DFT results

* NH2O⁻-mediated Si–N bond breaking in the Si(OH)3-NHSiH3 cluster model of silicon nitride in water, 3 additional explicit water molecules, 1 M etchant, associative mechanism: ωB97M-V/SMD//B3LYP-D4 (remark: this method missed its lab check; ωB97M-V's Si-N barriers are far below those from measured etch rates) in vacuo electronic energy contribution to the free energy of activation at 25 °C 60.9 kJ/mol, contribution of implicit solvation to the free energy of activation at 25 °C -8.8 kJ/mol, zero-point correction to the Gibbs free energy barrier at 25 °C -5.5 kJ/mol, thermal enthalpy correction to ΔG‡ (excluding ZPE) at 25 °C -4.7 kJ/mol, −TΔ‡S (25 °C) 12.5 kJ/mol
* HF2⁻-mediated Si–N bond breaking in the Si(NHSiH3)2(NH2)-NHSiH3 cluster model of silicon nitride in water, 3 additional explicit water molecules, 1 M etchant, associative mechanism: ωB97M-V/SMD//B3LYP-D4 (remark: this method missed its lab check; probably overstates the barrier, as another protonated group would leave first; ωB97M-V's Si-N barriers are far below those from measured etch rates) in vacuo electronic energy contribution to the free energy of activation at 25 °C 79.3 kJ/mol, contribution of implicit solvation to the free energy of activation at 25 °C 6.0 kJ/mol, zero-point correction to the Gibbs free energy barrier at 25 °C -10.1 kJ/mol, thermal enthalpy correction to ΔG‡ (excluding ZPE) at 25 °C -5.2 kJ/mol, −TΔ‡S (25 °C) 9.9 kJ/mol
* Si nitride Si-N scission by HF (Si(OH)3-N(SiH3)2 cluster, aqueous phase), 3 additional explicit water molecules, 1 M etchant, associative mechanism: ωB97M-V/SMD//B3LYP-D4 (remark: this method missed its lab check; ωB97M-V's Si-N barriers are far below those from measured etch rates) in vacuo electronic energy contribution to the free energy of activation at 25 °C -29.4 kJ/mol, contribution of implicit solvation to the free energy of activation at 25 °C 20.5 kJ/mol, zero-point correction to the Gibbs free energy barrier at 25 °C 11.2 kJ/mol, thermal enthalpy correction to ΔG‡ (excluding ZPE) at 25 °C -5.4 kJ/mol, −TΔ‡S (25 °C) 65.1 kJ/mol
* aqueous cleavage of the Ge-H bond of GeH(GeH3)2-H (a cluster model of germanium) by water (helped by HF), 3 extra explicit H2O, [etchant] = 1 M, direct route, no adduct: ωB97M-V/SMD//B3LYP-D4 (remark: this method missed its lab check; ωB97M-V's barriers for Ge and SiGe are far above those from measured etch rates) in vacuo electronic energy contribution to the free energy of activation at 25 °C 135.0 kJ/mol, contribution of implicit solvation to the free energy of activation at 25 °C -39.5 kJ/mol, zero-point correction to the Gibbs free energy barrier at 25 °C 2.1 kJ/mol, thermal enthalpy correction to ΔG‡ (excluding ZPE) at 25 °C 0.9 kJ/mol, −TΔ‡S (25 °C) 53.9 kJ/mol
* the aqueous cleavage of the Nb-N bond of NbO(OH)2-NHNbO(OH)2 (a cluster model of the oxidised surface of a nitride of Nb) by HCl, 3 further explicit waters, etchant at 1 mol/L, its parts already together, a path on which the metal first binds the new group: ωB97M-V/SMD//B3LYP-D4 (remark: this method missed its lab check; rough, as its top isn't a saddle; the metal has fewer neighbors than in many solids, so may react far more easily than its film; the metal may hold too few waters; ωB97M-V's barriers on metals are below measured ones; forms with a further bridge, which can be much lower, were left out) in vacuo electronic energy contribution to the free energy of activation at 25 °C 14.7 kJ/mol, contribution of implicit solvation to the free energy of activation at 25 °C 28.8 kJ/mol, zero-point correction to the Gibbs free energy barrier at 25 °C -10.1 kJ/mol, thermal enthalpy correction to ΔG‡ (excluding ZPE) at 25 °C 0.8 kJ/mol, −TΔ‡S (25 °C) -2.4 kJ/mol
* hydrolytic cleavage of the silicon–oxygen bond of the SiO2 model compound SiF3-OSi(OH)2F facilitated by aqueous H3PO4, 3 additional explicit water molecules, 1 M etchant, associative mechanism: ωB97M-V/SMD//B3LYP-D4 (remark: this method missed its lab check; rough, as its top isn't a saddle) in vacuo electronic energy contribution to the free energy of activation at 25 °C -40.4 kJ/mol, contribution of implicit solvation to the free energy of activation at 25 °C 10.2 kJ/mol, zero-point correction to the Gibbs free energy barrier at 25 °C 7.8 kJ/mol, thermal enthalpy correction to ΔG‡ (excluding ZPE) at 25 °C -2.0 kJ/mol, −TΔ‡S (25 °C) 62.9 kJ/mol
* rupture of the Si–F bond in Si(OH)2F-F by hydrolysis in aqueous medium with HF as promoter, 3 additional explicit water molecules, 1 M etchant, associative mechanism: ωB97M-V/SMD//B3LYP-D4 (remark: this method missed its lab check) in vacuo electronic energy contribution to the free energy of activation at 25 °C 45.2 kJ/mol, contribution of implicit solvation to the free energy of activation at 25 °C -41.4 kJ/mol, zero-point correction to the Gibbs free energy barrier at 25 °C 1.3 kJ/mol, thermal enthalpy correction to ΔG‡ (excluding ZPE) at 25 °C -1.7 kJ/mol, −TΔ‡S (25 °C) 53.9 kJ/mol
* aqueous-phase scission of the scandium–nitrogen bond in Sc(OH)2(H2O)-NHSc(OH)2(H2O) (a molecular model for ScN) by the HF2⁻ ion, 3 additional explicit waters, etchant concentration 1 mol/L, via initial coordination of the entering group to the metal: ωB97M-V/SMD//B3LYP-D4 (remark: this method missed its lab check; the metal has fewer neighbors than in many solids, so may react far more easily than its film; the metal may hold too few waters; ωB97M-V's barriers on metals are below measured ones; forms with a further bridge, which can be much lower, were left out) in vacuo electronic energy contribution to the free energy of activation at 25 °C 42.2 kJ/mol, contribution of implicit solvation to the free energy of activation at 25 °C 14.3 kJ/mol, zero-point correction to the Gibbs free energy barrier at 25 °C -5.0 kJ/mol, thermal enthalpy correction to ΔG‡ (excluding ZPE) at 25 °C -1.3 kJ/mol, −TΔ‡S (25 °C) 1.5 kJ/mol
* the aqueous cleavage of the Si-O bond of SiF2-O in the ring SiF2O(SiH2O)3 (a cluster model of SiO2) by F⁻, 3 further explicit waters, etchant at 1 mol/L, associative path: ωB97M-V/SMD//B3LYP-D4 (remark: this method missed its lab check) in vacuo electronic energy contribution to the free energy of activation at 25 °C 128.3 kJ/mol, contribution of implicit solvation to the free energy of activation at 25 °C -77.6 kJ/mol, zero-point correction to the Gibbs free energy barrier at 25 °C -8.9 kJ/mol, thermal enthalpy correction to ΔG‡ (excluding ZPE) at 25 °C -7.7 kJ/mol, −TΔ‡S (25 °C) 17.3 kJ/mol
* the aqueous cleavage of the Si-O bond of Si(OSiH3)3-OH (a cluster model of SiO2) by HF2⁻ with NH4⁺, 3 further explicit waters, etchant at 1 mol/L, its parts already together, associative path: ωB97M-V/SMD//B3LYP-D4 (remark: this method missed its lab check) in vacuo electronic energy contribution to the free energy of activation at 25 °C -32.9 kJ/mol, contribution of implicit solvation to the free energy of activation at 25 °C 10.4 kJ/mol, zero-point correction to the Gibbs free energy barrier at 25 °C 12.5 kJ/mol, thermal enthalpy correction to ΔG‡ (excluding ZPE) at 25 °C -2.7 kJ/mol, −TΔ‡S (25 °C) 61.9 kJ/mol
* aqueous cleavage of the As-O bond of As(OH)2-OAs(OH)2 (a cluster model of the native oxide of a III-V compound of As) by acid hydrolysis with H3O⁺, 3 additional explicit water molecules, 1 M etchant, associative mechanism: ωB97M-V/SMD//B3LYP-D4 (remark: this method missed its lab check; probably too high, as the hydronium must stay beside the bond) in vacuo electronic energy contribution to the free energy of activation at 25 °C -52.8 kJ/mol, contribution of implicit solvation to the free energy of activation at 25 °C 43.7 kJ/mol, zero-point correction to the Gibbs free energy barrier at 25 °C 11.6 kJ/mol, thermal enthalpy correction to ΔG‡ (excluding ZPE) at 25 °C -0.9 kJ/mol, −TΔ‡S (25 °C) 56.2 kJ/mol
* F⁻-assisted Si–O hydrolysis step in the aqueous etching of SiO2 (modeled by the Si(OSiH3)2(OH)-OSiH3 cluster), 3 additional explicit water molecules, 1 M etchant, associative mechanism: ωB97M-V/SMD//B3LYP-D4 (remark: this method missed its lab check) in vacuo electronic energy contribution to the free energy of activation at 25 °C -80.1 kJ/mol, contribution of implicit solvation to the free energy of activation at 25 °C 77.9 kJ/mol, zero-point correction to the Gibbs free energy barrier at 25 °C 4.0 kJ/mol, thermal enthalpy correction to ΔG‡ (excluding ZPE) at 25 °C -8.9 kJ/mol, −TΔ‡S (25 °C) 77.3 kJ/mol
* aqueous-phase oxidation of Si(OH)3-SiH2OH (a model cluster for silicon) by HO2⁻ at the Si-Si bond, 3 extra explicit H2O, [etchant] = 1 M, multistep oxidation pathway: ωB97M-V/SMD//B3LYP-D4 (remark: this method missed its lab check; rough, as its top isn't a saddle) in vacuo electronic energy contribution to the free energy of activation at 25 °C 64.0 kJ/mol, contribution of implicit solvation to the free energy of activation at 25 °C -25.5 kJ/mol, zero-point correction to the Gibbs free energy barrier at 25 °C -9.9 kJ/mol, thermal enthalpy correction to ΔG‡ (excluding ZPE) at 25 °C 1.0 kJ/mol, −TΔ‡S (25 °C) -2.6 kJ/mol
* the aqueous cleavage of the Si-N bond of Si(OH)3-NHBH2 (a cluster model of SiBN) by acid hydrolysis with H3O⁺, 3 further explicit waters, etchant at 1 mol/L, associative path: ωB97M-V/SMD//B3LYP-D4 (remark: this method missed its lab check; probably too high, as the hydronium must stay beside the bond; ωB97M-V's Si-N barriers are far below those from measured etch rates) in vacuo electronic energy contribution to the free energy of activation at 25 °C -16.4 kJ/mol, contribution of implicit solvation to the free energy of activation at 25 °C 46.5 kJ/mol, zero-point correction to the Gibbs free energy barrier at 25 °C 9.1 kJ/mol, thermal enthalpy correction to ΔG‡ (excluding ZPE) at 25 °C -0.3 kJ/mol, −TΔ‡S (25 °C) 52.4 kJ/mol
* HF-aided reaction of Si(NH2)3-N(SiH3)2 (SiN cluster model) with liquid water to break the Si-N bond, 3 additional explicit water molecules, 1 M etchant, associative mechanism: ωB97M-V/SMD//B3LYP-D4 (remark: this method missed its lab check; probably overstates the barrier, as another protonated group would leave first; ωB97M-V's Si-N barriers are far below those from measured etch rates) in vacuo electronic energy contribution to the free energy of activation at 25 °C 82.8 kJ/mol, contribution of implicit solvation to the free energy of activation at 25 °C 4.6 kJ/mol, zero-point correction to the Gibbs free energy barrier at 25 °C -6.9 kJ/mol, thermal enthalpy correction to ΔG‡ (excluding ZPE) at 25 °C -6.6 kJ/mol, −TΔ‡S (25 °C) 17.9 kJ/mol
* aqueous oxidation of the Ge-Si bond of GeH-Si at a corner of a ten-atom cage cut from silicon and capped with H, as on a (111) face, with Si elsewhere (a cluster model of SiGe) by H2O2, 3 extra explicit H2O, [etchant] = 1 M, multistep oxidation pathway: ωB97M-V/SMD//B3LYP-D4 (remark: this method missed its lab check; ωB97M-V's barriers for Ge and SiGe are far above those from measured etch rates) in vacuo electronic energy contribution to the free energy of activation at 25 °C 52.0 kJ/mol, contribution of implicit solvation to the free energy of activation at 25 °C 19.2 kJ/mol, zero-point correction to the Gibbs free energy barrier at 25 °C -1.9 kJ/mol, thermal enthalpy correction to ΔG‡ (excluding ZPE) at 25 °C -2.5 kJ/mol, −TΔ‡S (25 °C) 58.6 kJ/mol